Simulation summary

wurtzite AlN alloyed with Ca and V at 16.7% and 8.33% of the cation sites, respectively, fully relaxed, single Al36Ca8V4N48 SQS
functional: r2SCAN+rVV10
remark: this method missed its lab check
electromechanical coupling kt²: 7.4 %

F-43m 3C-SiC with Te impurities filling 6.25% of the C sites (N_Te = 3.0×10²¹ cm⁻³), periodic charge-neutral doping, pristine r2SCAN lattice constants, SOC not included
functional: TASK on r2SCAN geometries
remark: not checked against measurements
shift of the valence band edge on doping (aligned at the host's cores): 0.196 eV
spectral weight kept by the valence band edge: 77 %
share of the valence band edge on Te: 21 %
shift of the conduction band edge on doping (aligned at the host's cores): -0.479 eV
spectral weight kept by the conduction band edge: 97 %
share of the conduction band edge on Te: 7.3 %

an antiparallel bilayer of PtSe2 in AbC AcB stacking, under a vertical pressure of 4 GPa, sites lettered from the bottom, anions in capitals
functional: DFT (LDA)
remark: not checked against measurements
valence band maximum relative to the vacuum above: -4.938 eV
conduction band minimum relative to the vacuum above: -4.672 eV

wurtzite ZnO [P63mc], S on O's site next to interstitial H, charge +1, Cs symmetry
functional: PBEsol at r2SCAN's lattice
remark: further local modes may be missing
bond length H-O (at the defect): 0.993 Å

gas-phase reaction Ba(iPrCp)2 → Ba(iPrCp) + iPrCp
functional: a collision-limit estimate on PBE0-D3(BJ)
remark: not checked against measurements
log10 of an upper bound on the high-pressure rate constant in s⁻¹ (200 °C): -18.9
log10 of an upper bound on the high-pressure rate constant in s⁻¹ (300 °C): -11.9
log10 of an upper bound on the high-pressure rate constant in s⁻¹ (400 °C): -7.0

a-InGaZnO4, O atom (bonded to 1 Ga and 3 Zn; to 1 In, 1 Ga and 3 Zn without the defect; 2.77 Å from the defect) at an O vacancy (charge +2; the missing O was bonded to 2 In, 1 Ga and 1 Zn; nearest metals Ga at 2.2 Å, Zn at 2.4 Å, In at 2.4 Å, In at 3.0 Å and Zn at 3.4 Å)
functional: DFT (r2SCAN)
remark: not checked against measurements; a learned potential made the glass; without the cell's charged background, about 0.2 eV higher per unit of positive charge; with the core hole its sign may differ
initial-state O 1s binding-energy shift (relative to its element's mean in the defect-free film): 0.15 eV
initial-state O 1s binding-energy shift (relative to the same atom without the defect): -0.07 eV

CHOH(ads) → COH(ads) + H(ads) on TiN(100) with mixed N/Ti termination
functional: optB88-vdW//rev-vdW-DF2
remark: the same calculation in rev-vdW-DF2 missed its lab check
activation barrier from the adsorbed reactant: 1.24 eV

oxygen vacancy in amorphous In–Ga–Zn–O (In:Ga:Zn = 1:4:1), realization no. 8 of the 174-atom cell
functional: HSE06 + transition-state theory with r2SCAN prefactors
remark: a learned potential made the glass; not checked against measurements
log10 of the defect's diffusivity in cm²/s (charge +2, at 100 °C): -18.5
log10 of the defect's diffusivity in cm²/s (charge +2, at 200 °C): -14.9
log10 of the defect's diffusivity in cm²/s (charge +2, at 300 °C): -12.5
log10 of the defect's diffusivity in cm²/s (charge +2, at 400 °C): -10.8